DFT results

Within r2SCAN with spin–orbit coupling, Fe<sub>2</sub>VY (space group P4/mmm) is found to have a m<sub>orb</sub>(Y) for M ∥ c of -0.006 μB, a m<sub>orb</sub>(Fe) for M ∥ c of 0.065 μB and an orbital moment μ<sub>L</sub> of Y for spins parallel to the a axis of -0.009 μB.

Within r²SCAN, the 197Au Mössbauer effect in AuPtNi<sub>2</sub> (space group P4/nmm) is found to have an electric quadrupole splitting at the gold nucleus of 0.69 mm/s, an EFG tensor eigenvalue V<sub>zz</sub> for Au of 6.53 ×10²¹ V/m² and a quadrupole asymmetry parameter for gold of 0.00.

AlMn<sub>2</sub>O<sub>6</sub> (space group P-31m) was studied in HSE06, where its maximum absolute site-projected moment within Mn spheres equals 2.69 μB and its maximum absolute site-projected moment within O spheres equals 0.38 μB.

Within r²SCAN, Pt<sub>2</sub>NiMo (space group Pmmn) is found to have a quadrupole asymmetry parameter for molybdenum of 0.68.

Within r2SCAN+rVV10, AuBaP (space group P6<sub>3</sub>/mmc) is found to have an EFG tensor eigenvalue V<sub>zz</sub> for Au of 56.5 ×10²¹ V/m² and a quadrupole asymmetry parameter for gold of 0.00.

Within r²SCAN, FeAu2 (space group I4/mmm) is found to have an EFG tensor eigenvalue V<sub>zz</sub> for Au of 3.10 ×10²¹ V/m², a quadrupole asymmetry parameter for gold of 0.00, an Au quadrupolar coupling constant C<sub>Q</sub> (absolute value) of 41.0 MHz and a highest zero-field quadrupole resonance frequency of the Au nuclei of 20.5 MHz.

AuCaBa (space group P2<sub>1</sub>/c) was studied in r²SCAN, where its EFG tensor eigenvalue V<sub>zz</sub> for Au equals -9.12 ×10²¹ V/m², its quadrupole asymmetry parameter for gold equals 0.16, its Au quadrupolar coupling constant C<sub>Q</sub> (absolute value) equals 121 MHz and its highest zero-field quadrupole resonance frequency of the Au nuclei equals 60.6 MHz.

AlRbSiO<sub>4</sub> (space group Pna2<sub>1</sub>) (temp. 300 K) was studied in r²SCAN, where its median phonon group velocity (heat-carrying modes, minimum-κ direction) equals 1.5 km/s.

The 193Ir Mössbauer effect in Ga<sub>4</sub>Ir<sub>2</sub>Ru (space group I4/mmm) was studied in r²SCAN, where its electric quadrupole splitting at the iridium nucleus equals -1.07 mm/s, its EFG tensor eigenvalue V<sub>zz</sub> for Ir equals -6.82 ×10²¹ V/m² and its quadrupole asymmetry parameter for iridium equals 0.33.

AuCuLa<sub>3</sub> (space group Cmcm) was studied in r²SCAN, where its Au quadrupolar coupling constant C<sub>Q</sub> (absolute value) equals 23.6 MHz and its highest zero-field quadrupole resonance frequency of the Au nuclei equals 11.9 MHz.

Zn<sub>2</sub>Ru (space group I4<sub>1</sub>/amd) was studied in r2SCAN with spin–orbit coupling, where its m<sub>orb</sub>(Ru) for M ∥ c equals 0.054 μB and its orbital moment μ<sub>L</sub> of Ru for spins parallel to the a axis equals 0.074 μB.

Within r²SCAN, Pt<sub>2</sub>CaNaP<sub>2</sub> (space group Pmc2<sub>1</sub>) is found to have a visible light transmittance of a 10 nm film of 42 %.

GaMnV<sub>2</sub> (space group Immm) was studied in r2SCAN with spin–orbit coupling, where its orbital moment μ<sub>L</sub> of Mn for b-axis magnetisation equals 0.011 μB and its orbital moment μ<sub>L</sub> of Mn for spins parallel to the a axis equals 0.011 μB.

Within r2SCAN with spin–orbit coupling, WGe<sub>2</sub> (space group Pnma) (remark: The undoped crystal's own electrons and holes change the coefficient by 10 μV/K or more up to 10²¹ per cm³ at 300 K, up to 10²¹ at 600 K and up to 10²¹ at 900 K, and the second set's often at heavier doping and lower temperature too. Those values hang on the overlap, and on giving electrons and holes the same relaxation time. HSE06 gives these bands no gap) is found to have a thermoelectric power of the undoped crystal at 300 K of 7 uV/K and a thermoelectric power of the undoped crystal at 900 K of 5 uV/K.

Within r2SCAN+rVV10, P63mc GaN(0001)A on P63/mmc WS2(0001) is found to have a work of separation W<sub>sep</sub> of 0.66 J m⁻², a shortest interfacial contact distance of 2.65 Å and an interfacial dipole of -0.22 eV.

AlSbO<sub>4</sub> (space group I4<sub>1</sub>md) was studied in r²SCAN, where its n<sub>o</sub> equals 1.900 and its refractive index for light polarized along the c axis equals 1.960.